DFT results

## FeS2, (001)-oriented film, roughly 8 Å in thickness, outermost S sites occupied by Se
HSEsol results
calculated band gap: 1.87 eV

## hexagonal ordered Ba0.5Sr0.5ZnGe (space group P-6m2), yttrium substituting for barium, 1 of 4 replaced
DFT (PBE) results
lattice constant a: 4.366 Å
lattice constant c: 9.362 Å
mean distance from the doped site to its 12 nearest neighbours: 3.420 Å
change in volume per atom: -3.677 %